PBEsol+DMFT gives Pt2Pd3Ni3 (Pmmm) (on the lattice of Fe2Pd3Ni3) a max. long-lived d moment (PM state) of 0.417 μB, a maximum instantaneous local moment of a d shell of 1.050 μB and a quasiparticle mass renormalization of 1.732. OFR2 gives Hf₄PtSe₆Te₄ (P3m1) an electronic DOS in a window of about ±0.4 eV centered on the Fermi energy of 0.187 states/eV per atom. DFT-r2SCAN predicts that SnGe2SiO8 (Cmmm) (+0.8% uniaxial strain along [010]) has a d_max from Ge to its first coordination shell of 1.912 angstrom and a strain averaged over the two transverse directions of -0.079 %. GFN1-xTB (tight binding) predicts that In7P6Sb (R3m) has a volume per atom of 27.5 Å³ per atom.